We ran DFT-r2SCAN on Mn3Rh4Si (space group I4/mmm) and found that its spontaneous magnetization is 1.44 T and its spin polarization at the Fermi level is 63 %.
We ran DFT-r2SCAN on Ca2Rh4InGa3 (space group P-4m2) and found that its intensity reflection coefficient at 450 nm is 54 %, its intensity reflection coefficient at 550 nm is 60 %, its intensity reflection coefficient at 633 nm is 62 % and its intensity reflection coefficient at 650 nm is 62 %.
When Sr8Cr3N8 (space group C2/m) is calculated with DFT-r2SCAN, the mean Bader charge on strontium atoms is 1.41 e, the mean Bader charge on chromium atoms is 0.67 e and the mean Bader charge on nitrogen atoms is -1.66 e.
When Cs2YGaI6 (space group Fm-3m) is calculated with r2SCAN+rVV10, the average Bader volume per Cs atom is 45.4 Å³, the average Bader volume per Y atom is 15.6 Å³, the average Bader volume per Ga atom is 21.4 Å³ and the average Bader volume per I atom is 54.1 Å³.
When TlPuH2Br8 (space group P-1) is calculated with r2SCAN+rVV10, the volume per atom is 31.2 A^3/atom.
When C15H13ClN4O2 (space group P-1) is calculated with r2SCAN+rVV10 shifted to the HSE06 gap, the long-wavelength refractive index is 1.81, the optical dielectric constant is 3.29, the n(589 nm) is 1.89, the optical birefringence (λ → ∞) is 0.407, the refractive-index anisotropy at 589 nm is 0.499 and the Abbe number Vd is 12.
When Hf2Co12Si7 (space group P-6) is calculated with DFT-r2SCAN, the magnetic moment is 0.25 Bohr magnetons per atom.
When SrAcZn2 (space group Fm-3m) is calculated with DFT-r2SCAN, the PDOS(EF) of strontium 4d orbitals per eV per atom of Sr is 0.40, the PDOS(EF) of actinium 6d orbitals per eV per atom of Ac is 0.95, the PDOS(EF) of actinium 5f orbitals per eV per atom of Ac is 0.21 and the PDOS(EF) of zinc 3d orbitals per eV per atom of Zn is 0.007.
We ran DFT-HSE06 on Sr2YMn2AlO7 (space group Ima2) and found that its max abs(m) in Mn atomic spheres is 4.02 μB.
When K3Ag (space group Fm-3m) is calculated with DFT-r2SCAN, the density of states at the Fermi level is 0.41 per eV per atom.
We ran DFT-r2SCAN on TiV2Co9 (space group P4/mmm) and found that its PDOS(EF) of titanium 3d orbitals per eV per atom of Ti is 0.14, its PDOS(EF) of vanadium 3d orbitals per eV per atom of V is 0.27 and its PDOS(EF) of cobalt 3d orbitals per eV per atom of Co is 0.89.
When La4MgAg (space group P4/mmm) is calculated with DFT-r2SCAN, the mean Bader charge on lanthanum atoms is 0.52 e, the mean Bader charge on magnesium atoms is -0.65 e and the mean Bader charge on silver atoms is -1.43 e.
When SrMnGa3 (space group Pm-3m) is calculated with DFT-r2SCAN, the first-neighbor distance r(Mn–Ga) is 2.36 Å and the first-neighbor distance r(Sr–Ga) is 3.34 Å.
We ran r2SCAN+rVV10 on FrAcS2 (space group R-3m) and found that its conduction-band density-of-states effective mass is 1.2 m_e, its 300 K effective density of conduction-band states NC is 3.5e+19 cm⁻³, its energy distance from the lowest conduction band to the next is 2.14 eV, its valence-band hole effective mass is 1.6 m_e, its hole DOS mass mdh is 5.5 m_e and its 300 K effective density of valence-band states NV is 3.2e+20 cm⁻³.
We ran DFT-r2SCAN on Zr5FeSb3 (space group P63/mcm) and found that its magnetic moment is 0.00 Bohr magnetons per atom.
When CsOsO4 (space group I41/a) is calculated with DFT-r2SCAN, the calculated energy gap is 0.56 eV.